First-principles data

TiO2(B) (space group C2/m), +3.6% uniaxial strain along [001] | AM05 | hole conductivity effective mass (directional harmonic mean): 3.123 m₀ | elastic strain energy: 8.723 meV per atom | uniaxial stress σ (positive in tension): 6.197 GPa; vs lab value: unstrained TiO2 (anatase, I41/amd): hole mass = 0.8 m_e
lead titanium vanadium sulfide Pb2TiVS6 (space group Pmm2) | HSE06 | highest spin magnetic moment among all atomic sites: 0.968 μ_B